aqueous-phase [RuOF₄(HF)], distorted octahedral, triplet | B3LYP-D4/C-PCM with no outer waters | distance from the most positive H to its bonded F atom 0.945 Å | vibrational zero-point energy 60.9 kJ/mol | number of atoms coordinated to Ru 6